Computed values

Ge DB (three Ge back bonds) with the DB atom replaced by N near the GeO₂/Ge(001) interface, 1.5 Å into the Ge from interface 2 by HISS (remark: one site in one model; shallow levels aren't counted) => thermodynamically stable charge state across the entire band gap of Ge 0.00 e